Computed values

1. HfCu (P4mm): DFT (r2SCAN) Hf 5d partial density of states at the Fermi level per eV per Hf atom 0.76, Cu 3d partial density of states at the Fermi level per eV per Cu atom 0.085
2. Y4Zr3O12 (P-1, #2): hybrid DFT (HSE06) calculated band gap 5.8 eV
3. CoTaO4 (P2/c, #13): r2SCAN+U average Bader volume of Co 7.2 Å3, average Bader volume of Ta 9.0 Å3, average Bader volume of O 11.0 Å3
4. Ag2SiTe3 (Cc): r2SCAN+rVV10 per-atom electron population of the occupied Ag(4d) states 9.9, DOS-weighted average of E − E_VBM over occupied Ag 4d states -4.03 eV, per-atom electron population of the occupied Si(3p) states 2.5, per-atom electron population of the occupied Te(5s) states 1.8, DOS-weighted average of E − E_VBM over occupied Te 5s states -11.46 eV, per-atom electron population of the occupied Te(5p) states 4.5
5. C15H8ClFO2 (P-1): r2SCAN+rVV10 conduction-band density-of-states effective mass 5.1 mₑ, effective conduction band density of states (300 K) 2.9e+20 cm^-3, energy separation to the next conduction band 0.33 eV, effective mass (holes) 6.1 mₑ, hole density-of-states effective mass 5.5 mₑ, valence band effective density of states Nv at 300 K 3.2e+20 cm^-3
6. Ti3WC4 (I4/mmm, #139): DFT (r2SCAN) ε2 at 3 eV excluding the intraband (Drude) term 17, ε2 at 5 eV excluding the intraband (Drude) term 12
7. AgCuPSe4 (I-4): r2SCAN+rVV10 plasma energy ħω_p 1.91 eV, root-mean-square Fermi velocity 1.89 ×10⁵ m/s, interconnect figure of merit ρλ 28.5 ×10⁻¹⁶ Ω m², minimum plasma energy ħω_p 1.66 eV, max. plasma freq. 2.03 eV, ρ0λ along the best axis 26.8 ×10⁻¹⁶ Ω m²
8. Cs4IrO6 (R-3c, #167): DFT (r2SCAN) nearest-neighbour Ir–O distance 1.88 Å, nearest-neighbour Cs–O distance 2.88 Å
9. BaNi3Ge2 (C2/m): DFT (r2SCAN) absorption cross section per particle volume (C_abs/V) for a small sphere immersed in water, 400 to 700 nm 25 μm²/μm³, absorption cross section per particle volume (C_abs/V) for a small sphere immersed in water, 700 to 1350 nm 6.4 μm²/μm³
10. Hf3NiPd2Al3 (P-62m, #189): DFT (r2SCAN) resistivity × MFP, worst axis 209 ×10⁻¹⁶ Ω m²
11. Ni6AuZn5 (P2/m, #10): DFT (r2SCAN) plasma energy ħω_p 5.19 eV, root-mean-square Fermi velocity 6.17 ×10⁵ m/s, interconnect figure of merit ρλ 11.7 ×10⁻¹⁶ Ω m², minimum plasma energy ħω_p 4.45 eV, max. plasma freq. 6.40 eV, ρ0λ along the best axis 7.89 ×10⁻¹⁶ Ω m²
12. Y3Ni2PtIn3 (P-62m, #189): DFT (r2SCAN) R(450 nm) 55 %, R(550 nm) 53 %, R(633 nm) 47 %, R(650 nm) 48 %
13. LaCu5P3 (Cmcm, #63): DFT (r2SCAN) ε2 at 0.5 eV excluding the intraband (Drude) term 28, ε2 at 0.75 eV excluding the intraband (Drude) term 16, ε2 at 1 eV excluding the intraband (Drude) term 13, ε2 at 1.25 eV excluding the intraband (Drude) term 15, ε2 at 1.5 eV excluding the intraband (Drude) term 18, ε2 at 2 eV excluding the intraband (Drude) term 18
14. Ti2IrPdAl2 (P-6m2, #187): DFT (r2SCAN) ε2 at 0.5 eV excluding the intraband (Drude) term 92, ε2 at 0.75 eV excluding the intraband (Drude) term 71, ε2 at 1 eV excluding the intraband (Drude) term 42, ε2 at 1.25 eV excluding the intraband (Drude) term 31, ε2 at 1.5 eV excluding the intraband (Drude) term 26, ε2 at 2 eV excluding the intraband (Drude) term 23
15. RhIrCuSn (F-43m): DFT (r2SCAN) average Bader volume of Rh 15.9 Å3, average Bader volume of Ir 18.6 Å3, average Bader volume of Cu 10.6 Å3, average Bader volume of Sn 13.7 Å3
16. ZrB12H12 (C2/c): DFT (r2SCAN) magnetic moment per atom 0.0 Bohr magnetons per atom